SnAg2SrTe4 [I-42m]
functional: r²SCAN+rVV10
density: 6.03 g/cm³
cohesive energy: 3.27 eV/atom
states at Fermi level: 0.041 per eV per atom

Al2Ga2Eu [I4/mmm]
functional: r²SCAN
density: 5.75 g/cm³
cohesive energy: 3.50 eV/atom
states at Fermi level: 0.29 per eV per atom

Li2EuCd [Fm-3m]
functional: r²SCAN
density: 4.89 g/cm³
cohesive energy: 1.72 eV/atom
states at Fermi level: 0.849 per eV per atom

PtBaSb [P-6m2]
functional: r²SCAN+rVV10
density: 8.57 g/cm³
energy above competing phases: -54 meV/atom
cohesive energy: 4.79 eV/atom
states at Fermi level: 0.60 per eV per atom